[DFT-r2SCAN] Rb₇Mg₃Os₂Ta₂O₁₂F₉ (#129): crystal density = 6.47 g/cm³, formation energy ΔE_cp relative to the most competing phases = 38 meV/atom, cohesive energy = 5.12 eV/atom
[r2SCAN+rVV10] AgInGe₂As₄ (#82): modulus of rigidity = 31 GPa, E = 80 GPa
[DFT-r2SCAN] NbFe₂ (#227): maximum local magnetic moment = 2.50 μ_B, saturation magnetic polarisation J_s = 1.26 T, absolute spin polarisation at the Fermi level = 47 %, E(lowest non-FM order) − E(FM) = 18 meV per magnetic atom
[r2SCAN+rVV10] In2AlAsP2 (C2): mean atomic volume = 24.4 Å^3/atom
[r2SCAN+rVV10] Ni₃PdSb₃ (#164): mean atomic volume = 16.7 Å^3/atom
[DFT-HSE06] Cs₂Na₂Tc₂O₃(PO₄)₂ (#155): magnetic moment per atom = 0.00 Bohr magnetons per atom
[r2SCAN+rVV10] Cu₂ZnFeAl₃Te₈ (#113): mean atomic volume = 28.3 Å^3/atom
[r2SCAN+rVV10] RhVS4 (P21/m): crystal density = 4.64 g/cm³, formation energy ΔE_cp relative to the most competing phases = 115 meV/atom, cohesive energy = 4.57 eV/atom, N(E_F) = 0.17 per eV per atom
[r2SCAN+rVV10] ScIn₃Se₆ (#11): computed bandgap energy = 1.12 eV
[r2SCAN+rVV10] Zn₃TeSe₂O₄ (#4): crystal density = 5.05 g/cm³, formation energy ΔE_cp relative to the most competing phases = 121 meV/atom, cohesive energy = 3.50 eV/atom
[r2SCAN+U] Cu₂ZnMn(AsO₄)₂ (#11): magnetic moment per atom = 0.00 Bohr magnetons per atom
[the RPA on formation and cohesion (on r2SCAN's orbitals)] Mn2Cu (I4/mmm) (remark: from α-Mn): ΔE_f^RPA = -0.13 eV/atom
[DFT-r2SCAN] TaCo3Ru4 (Im-3m), no spin: formation enthalpy = 0.33 eV/atom
[DFT-r2SCAN] Co₅GaB₂ (#71): crystal density = 8.13 g/cm³, formation energy ΔE_cp relative to the most competing phases = 76 meV/atom, cohesive energy = 4.97 eV/atom, N(E_F) = 0.44 per eV per atom
[DFT-r2SCAN] Ca₂CuIn (#38): magnetic moment per atom = 0.00 Bohr magnetons per atom
[DFT-r2SCAN] GaAlGeO5 (Pnnm): crystal density = 4.39 g/cm³, cohesive energy = 5.35 eV/atom
[TASK] VPO₅ (#176): computed TASK band gap indirectness (E_dir − E_g) = 0.02 eV
[r2SCAN+U] Ru₃O₈ (#14): crystal density = 6.03 g/cm³, formation energy ΔE_cp relative to the most competing phases = 163 meV/atom, N(E_F) = 0.20 per eV per atom
[DFT-HSE06] La₂TiVO₆ (#12): formation enthalpy = -3.34 eV/atom
[DFT-r2SCAN] Ti₄Mn₆AlGe (#164): crystal density = 5.99 g/cm³, cohesive energy = 4.05 eV/atom, N(E_F) = 0.848 per eV per atom
[r2SCAN+rVV10] GeV₂Se₅ (#11): formation enthalpy = -0.69 eV/atom
[DFT-r2SCAN] Fe₃Co₄Al (#123): mean atomic volume = 11.4 Å^3/atom
[DFT-PBEsol] KTaO₃ (100) surface (#221): surface formation energy = 0.86 J/m^2
[DFT-r2SCAN] CsAg (Fm-3m): mean atomic volume = 54.9 Å^3/atom
[DFT-r2SCAN] SmGdCrNiSi4 (Pmmn), (105) surface: work function φ = 4.00 eV
[DFT-r2SCAN] MnFe₃ (#225): computed bandgap energy = 0.00 eV
[DFT-r2SCAN] Nd₂Zr₃N₃ (#11), treated as non-magnetic: crystal density = 7.15 g/cm³, N(E_F) = 0.556 per eV per atom
[r2SCAN+rVV10] CrVTe4 (Pnma): crystal density = 6.55 g/cm³, formation energy ΔE_cp relative to the most competing phases = 17 meV/atom, cohesive energy = 3.56 eV/atom
[DFT-r2SCAN] Nb5B3 (Pnma): magnetic moment per atom = 0.00 Bohr magnetons per atom
[DFT-r2SCAN] VZn (#65): formation enthalpy = -0.07 eV/atom
[DFT-r2SCAN] GaSi₂ (#53): crystal density = 3.46 g/cm³, formation energy ΔE_cp relative to the most competing phases = 38 meV/atom, cohesive energy = 4.02 eV/atom, N(E_F) = 0.14 per eV per atom
[DFT-r2SCAN] MnFeSc₂O₆ (#157): K_0 = 190 GPa